CaSi (space group Cmcm), 0.2 at% Ca above stoichiometry
functional: r²SCAN + transition-state theory with r²SCAN vibrations
remark: this method missed its lab check on diffusion in compounds; a lower path may exist; uses lower magnetic states in which it wasn't relaxed
activation energy for net-transport (not tracer) diffusion of Ca along the b axis at 300 °C: 2.62 eV
log10 D_Ca (cm²/s) at 100 °C, ∥ b, net transport, not tracer: -41.4
log10 D_Ca (cm²/s) at 300 °C, ∥ b, net transport, not tracer: -28.2
log10 D_Ca (cm²/s) at 400 °C, ∥ b, net transport, not tracer: -24.9
frequency factor D0 of the calcium net-transport diffusivity (not the tracer value), b-axis direction: 6e-06 cm²/s
activation volume for net-transport (non-tracer) diffusion of Ca along the b axis: 0.41 atomic volumes

CaSi2 (space group R-3m), 0.2 at% Ca above stoichiometry
functional: r²SCAN + transition-state theory with r²SCAN vibrations
remark: this method missed its lab check on diffusion in compounds; a lower path may exist; may not be converged with the cell's size
Ea of Ca net-transport diffusivity (not tracer) at 300 °C, ∥ c: 4.41 eV
log10 of the mass-transport (non-tracer) diffusion coefficient of Ca along the c axis in cm²/s at 100 °C: -61.7
log10 of the mass-transport (non-tracer) diffusion coefficient of Ca along the c axis in cm²/s at 300 °C: -40.5
log10 of the mass-transport (non-tracer) diffusion coefficient of Ca along the c axis in cm²/s at 400 °C: -34.9
D0,c(Ca), net-transport diffusivity, not tracer: 0.02 cm²/s
Va of D_Ca parallel to the c-axis (net-transport diffusivity, not tracer): -0.03 atomic volumes

CaAl4 (space group I4/mmm), exactly stoichiometric
functional: r²SCAN + transition-state theory with r²SCAN vibrations
remark: this method missed its lab check on diffusion in compounds; a lower path may exist
Ea of Ca net-transport diffusivity (not tracer) at 300 °C, ∥ c: 4.49 eV
log10 of the mass-transport (non-tracer) diffusion coefficient of Ca along the c axis in cm²/s at 100 °C: -58.9
log10 of the mass-transport (non-tracer) diffusion coefficient of Ca along the c axis in cm²/s at 300 °C: -37.9
log10 of the mass-transport (non-tracer) diffusion coefficient of Ca along the c axis in cm²/s at 400 °C: -32.0
D0,c(Ca), net-transport diffusivity, not tracer: 40 cm²/s
Va of D_Ca parallel to the c-axis (net-transport diffusivity, not tracer): 1.97 atomic volumes